Calculated properties

| Compound | Space group | System | Method | Remark | Theoretical bandgap [eV] |
|---|---|---|---|---|---|
| InSnI3 | C2/m | (110) surface, 8.6 Å film | DFT-PBEsol | - | 1.82 |
| ordered In$_{0.5}$Ga$_{0.25}$Al$_{0.25}$Te | No. 121 | (100) slab, 16.6 Å thick | HISS | doubtful: the cells may differ in a second way, such as a distortion that only some of them made, so their differences needn't come from the stated change | 0.75 |
| CsRbK$_4$Br$_6$ | No. 12 | - | DFT-PBEsol | - | 4.28 |
| Rb$_2$CdF$_4$ | No. 139 | - | DFT-PBEsol | - | 3.82 |
| Ta$_3$Nb$_4$Mn | No. 123 | (110) slab, 4.5 Å thick | DFT-HSE06 | - | 0.00 |
| NbOBr$_2$ | No. 5 | - | DFT (LDA) | - | 0.81 |
| Zr$_2$TiSnO$_8$ | No. 51 | - | DFT-HSE06 | - | 3.63 |
| IrNiCu$_2$ | No. 99 | (110) slab, 5.5 Å thick | HSE12s | - | 0.00 |
| ordered Mg$_{0.5}$Cd$_{0.5}$Te$_{0.75}$Se$_{0.25}$ | No. 5 | - | DSH | - | 2.69 |
| Nb$_2$TaAu$_2$ | No. 69 | - | r2SCAN+SOC | - | 0.00 |
| Ca$_4$CdCu$_3$O$_8$ | No. 139 | - | AM05 | - | 0.00 |
| WRhNi$_6$ | No. 139 | (100) slab, 7.3 Å thick | HISS | - | 0.00 |
| In2SnMoO8 | Cmmm | - | DFT-HSE06 | - | 2.24 |
| half-Heusler ZrPdGe | No. 216 | (110) slab, 10.8 Å thick | HISS | - | 0.26 |
| Ga4AlN2As3 | R3m | (11-20) surface, 7.3 Å film | DFT-HSE06 | - | 1.81 |
| IrCu | - | film, in (100) orientation,, thickness ≈ 11 Å, indexed as {111} in the underlying cubic cell, Ag substituted for the outermost Cu | HISS | - | 0.00 |